Simulation summary

At the r²SCAN with HSE06 band edges level, CoNb deposited on amorphous HfSiO4 (remark: a learned potential made the glass; doubtful) shows a hole barrier of 4.74 eV.

At the r²SCAN+rVV10 level, Cd4Te3Se (Pmm2) shows a density of 5.74 g/cm³, an energy above competing phases of 8 meV/atom and a cohesive energy of 2.50 eV/atom.